When Cs1 F6 Tc1 [R-3m] (-1.5% biaxial strain in the (0001) plane) is calculated with PET-OMat-S (machine-learned potential), the strain energy Es is 0.613 meV atom⁻¹ and the average in-plane stress (σxx + σyy)/2 (tensile > 0) is -0.376 GPa.
We ran SevenNet-0 (machine-learned potential) on Li2YbGdF8 [I-4] and found that its elastic constant C44 is 25.76 GPa, its VRH Poisson's ratio is 0.354, its longitudinal sound velocity vl (polycrystalline) is 4.338 km/s, its transverse sound velocity vt of the polycrystalline aggregate is 2.062 km/s and its Debye temperature (elastic) is 298.1 K.
We ran HSE on TaVO5 [Pmc21] and found that its calculated minimum direct energy gap is 3.204 eV.
When Cr4 Cu1 In1 Se8 [F-43m] (spins up-up-down-down) is calculated with DFT-LDA, the magnetic moment per atom is 0.0 Bohr magnetons per atom.
We ran DFT-LDA on Cd1 Hg5 S5 Se1 [P3m1] (remark: doubtful: it includes the strain energy of another functional's geometry) and found that its ΔEf is -0.3 eV/atom.
We ran OFR2 on O3 Sb2 [C2/m] (remark: doubtful: it includes the strain energy of another functional's geometry) and found that its ΔEf is -1.2 eV/atom. Experiment gives Sb4O6 (senarmontite, Fd-3m) a formation enthalpy of -344.3 kcal/mol (298 K).
When ordered Sn0.25Si0.75O2 [C2] (+4.5% biaxial strain in the (001) plane, other dimensions held) is calculated with GGA-PBEsol, the average distance from each atom to its closest neighbor is 1.651 angstrom, the d_min(O–first shell) is 1.620 angstrom and the largest O–ligand distance in the first coordination shell is 1.635 angstrom.
When Mg2 O8 S1 Te1 [P-4m2] is calculated with r²SCAN, the ΔEf is -1.8 eV/atom.
We ran r²SCAN on Au2 Pb5 [R-3m] (at 1 GPa) and found that its calculated electronic band gap is 0.0 eV.
When BaCu3O4 [Cmmm] (+2.25% uniaxial strain along [001]) is calculated with PBEsol+SOC (remark: doubtful), the maximum atom-resolved spin moment is 0.206 μ_B.
When N6 Nb1 Ti1 Zr4 [Amm2] is calculated with r²SCAN, the atomic volume is 11 Å³ per atom.
When Ni7 Ta1 [P-6m2] is calculated with SevenNet-l3i5 (machine-learned potential), the minimum optical phonon frequency ω_min at the Γ point (imaginary modes negative) is 95.01 cm-1.
We ran DFT-LDA on Co1 N1 [P6_3mc] (remark: doubtful: it includes the strain energy of another functional's geometry) and found that its ΔE relative to the ZB phase is 62.81 meV atom⁻¹.
When Ge1 Mn1 Zr1 [I4/mmm] (+1.5% uniaxial strain along [001]) is calculated with BEEF-vdW, the atomic volume is 17 Å³ per atom.
When As4S2TeSeCl4 [Cm] is calculated with r2SCAN+D3(BJ), the atomic volume is 24 Å³ per atom.
When Nb4 Ti1 [C2/m] (+1.6% uniaxial strain along [100]) is calculated with vdW-DF-cx, the electronic DOS in a window of about ±0.2 eV centered on the Fermi energy is 1.438 states/eV per atom.
We ran AM05 on N3 Nb1 V1 Zr1 [Imm2] (-2.4% biaxial strain in the (001) plane) and found that its electronic DOS in a window of about ±0.2 eV centered on the Fermi energy is 0.496 states/eV per atom and its maximum atom-resolved spin moment is 0.000 μ_B.
We ran rVV10 on Se2 Te4 V1 W2 [P3m1] and found that its atomic volume is 25 Å³ per atom.
We ran HSE on FeSb2O6 [P-31m] (P-31m order with 33% unlike pairs) (remark: doubtful: it includes the strain energy of another functional's geometry) and found that its ΔEf is -1.3 eV/atom.
When As2 O6 Ra1 [P-31m] (+1.6% uniaxial strain along [1-100]) is calculated with GGA-PBEsol (remark: doubtful), the mh* (harmonic average over directions) is 2.164 mₑ.
When Al1 K1 Te2 [Cccm] is calculated with SevenNet-l3i5+D3(BJ) (machine-learned potential), the Hill-averaged shear modulus GH is 5.44 GPa, the E_VRH is 14.47 GPa, the energy relative to the C2/c phase is 26.07 meV atom⁻¹, the VRH Poisson's ratio is 0.329, the longitudinal sound velocity vl (polycrystalline) is 2.350 km/s and the transverse sound velocity vt of the polycrystalline aggregate is 1.186 km/s.
We ran BLYP on Ba4 Mg1 O5 [I4/m] (remark: doubtful: it includes the strain energy of another functional's geometry) and found that its ΔEf is -2.5 eV/atom.
We ran r²SCAN on Bi1 Ge1 In1 [Cm] and found that its minimum optical phonon frequency ω_min at the Γ point (imaginary modes negative) is 25.46 cm-1.
When K2 O4 P1 Tl1 [Imm2] is calculated with r2SCAN+D3(BJ) (remark: doubtful: it includes the strain energy of another functional's geometry), the ΔEf is -2.2 eV/atom.